DFT results

According to HSE06, the Cr(Si) defect in 4H-silicon carbide (Wyckoff 2b site, 4-fold coordinated by C, mean neighbour distance 1.89 Å) (remark: this method missed its lab check on levels) has a no-phonon line energy for hole trapping by the defect in charge state -1 of 2.37 eV, a relaxation energy for hole capture in charge state -1 of 0.37 eV, a mean phonon energy ħω for hole capture at q = -1 of 90 meV, a lower-bound Huang-Rhys factor for capture of a hole by the defect with charge -1 of 4.2, a classical hole capture barrier from the configuration coordinate diagram (initial charge -1) of 2.65 eV and an emission peak energy for radiative hole capture in charge state -1 of 1.99 eV.

At the DD-RSH-CAM level, Br on As's site in zinc-blende GaAs (F-43m) (remark: not converged with the cell's size; a charge may not be stable) shows a no-phonon line energy for hole trapping by the defect in charge state +1 of 1.31 eV, a relaxation energy for hole capture in charge state +1 of 0.12 eV, an emission peak energy for radiative hole capture in charge state +1 of 1.19 eV and a photoluminescence linewidth at 300 K for recombination of a valence-band hole with the defect in charge state +1 of 0.19 eV.

At the DD-RSH-CAM level, the Cl(O) defect in rutile (titanium dioxide) (remark: this method missed its lab check on levels) shows a no-phonon line energy for hole trapping by the defect in charge state 0 of 3.40 eV, a relaxation energy for hole capture in charge state 0 of 1.05 eV, a mean phonon energy ħω for hole capture at q = 0 of 80 meV, a lower-bound Huang-Rhys factor for capture of a hole by the defect with charge 0 of 13.1, a classical hole capture barrier from the configuration coordinate diagram (initial charge 0) of 1.32 eV and an emission peak energy for radiative hole capture in charge state 0 of 2.35 eV.

According to r2SCAN with HSE06 band edges, the Ni(Ge) defect in germanium (remark: an unsure finite-size correction; this method missed its lab check on levels) has a zero-phonon energy for electron capture at a centre of charge 0 of 0.48 eV.

At the HSE06 level, P on O's site in rutile GeO2 (P42/mnm) (remark: not checked against measurements) shows a no-phonon line energy for hole trapping by the defect in charge state -1 of 3.43 eV, a relaxation energy for hole capture in charge state -1 of 1.06 eV, a mean phonon energy ħω for hole capture at q = -1 of 66 meV, a lower-bound Huang-Rhys factor for capture of a hole by the defect with charge -1 of 16.2, a classical hole capture barrier from the configuration coordinate diagram (initial charge -1) of 1.33 eV and an emission peak energy for radiative hole capture in charge state -1 of 2.37 eV.

According to r2SCAN with HSE06 band edges, the P(O) defect in magnesium oxide (remark: this method missed its lab check on levels) has a no-phonon line energy for hole trapping by the defect in charge state -1 of 3.34 eV, a relaxation energy for hole capture in charge state -1 of 0.98 eV, a mean phonon energy ħω for hole capture at q = -1 of 70 meV, a lower-bound Huang-Rhys factor for capture of a hole by the defect with charge -1 of 13.9, a classical hole capture barrier from the configuration coordinate diagram (initial charge -1) of 1.42 eV and a photoluminescence linewidth at 300 K for recombination of a valence-band hole with the defect in charge state -1 of 0.66 eV.

At the DD-RSH-CAM level, the Mg(Zr) defect in ordered Hf0.5Zr0.5O2 (Cmmm) shows a zero-phonon energy for electron capture at a centre of charge -1 of 4.72 eV, a Franck–Condon shift for electron capture at charge -1 of 1.76 eV, an average vibrational quantum for electron capture by a centre of charge -1 of 49 meV, a lower bound on the Huang–Rhys factor S for electron capture in charge state -1 of 35.8, a classical energy barrier to non-radiative electron capture by the defect in charge state -1 of 1.23 eV and a luminescence band maximum for radiative capture of an electron by the defect with charge -1 of 2.95 eV.

According to r2SCAN with HSE06 band edges, interstitial Ni in rutile SnO2 (P42/mnm) (remark: a lower state may be missing; an unsure finite-size correction) has a zero-phonon energy for electron capture at a centre of charge +3 of 2.03 eV, a Franck–Condon shift for electron capture at charge +3 of 0.92 eV, an average vibrational quantum for electron capture by a centre of charge +3 of 69 meV, a lower bound on the Huang–Rhys factor S for electron capture in charge state +3 of 13.4, a classical energy barrier to non-radiative electron capture by the defect in charge state +3 of 0.33 eV and a FWHM at 300 K of the luminescence from electron capture by a centre of charge +3 of 0.64 eV.